Computed values

| Compound | Symmetry | System | Method | Remark | Result |
|---|---|---|---|---|---|
| TiMoSi3C5 | P3m1 | - | PET-OMat-S (machine-learned potential) | - | lowest optical phonon at the zone centre (negative if imaginary) 77.43 cm⁻¹ |
| CdHg2ZnTe4 | Pmm2 | - | PBEsol | - | lowest optical phonon at the zone centre (negative if imaginary) 24.11 cm⁻¹ |
| Pb2HgZnTe4 | Pmm2 | - | N12 | - | lowest optical phonon at the zone centre (negative if imaginary) 15.72 cm⁻¹ |
| RbLiO6 | C2/m | - | MACE-MPA-0 (machine-learned potential) | doubtful: it relaxed to a cell whose proportions differ from the given one's by over 8% | lowest optical phonon at the zone centre (negative if imaginary) -63.89 cm⁻¹ |
| BaCu2Sn2 | C2/m | - | HSE06 | - | lowest optical phonon at the zone centre (negative if imaginary) 73.50 cm⁻¹ |
| Pb3Sn2S2Se3 | R3m | - | LDA | - | lowest optical phonon at the zone centre (negative if imaginary) 31.14 cm⁻¹ |
| Y5AlN6 | Cmmm | - | HSE06 | - | lowest optical phonon at the zone centre (negative if imaginary) -315.7 cm⁻¹ |
| theta-Al2Cu | I4/mcm | - | HSE06 | - | lowest optical phonon at the zone centre (negative if imaginary) 137.5 cm⁻¹ |
| Ga4P2AsSb | P3m1 | under uniaxial strain of +1% in the [1-100] direction | r²SCAN | - | lowest optical phonon at the zone centre (negative if imaginary) 44.27 cm⁻¹ |
| Ta4CoSi | I422 | +0.8% uniaxial strain along [110] | r²SCAN | - | lowest optical phonon at the zone centre (negative if imaginary) 92.30 cm⁻¹ |
| double perovskite Ca3WO6 | - | under biaxial strain of -1.2% in the (100) plane | r²SCAN | - | lowest optical phonon at the zone centre (negative if imaginary) 76.97 cm⁻¹ |
| TiMoN2 | P-6 | - | PBEsol | - | lowest optical phonon at the zone centre (negative if imaginary) 212.3 cm⁻¹; resistivity from phonons at 300 K (in the basal plane) 25.36 μΩ cm; resistivity from phonons at 300 K (along c) 46.36 μΩ cm; electron-phonon coupling constant λ 0.154; electrons' mean free path at 300 K 12.72 nm |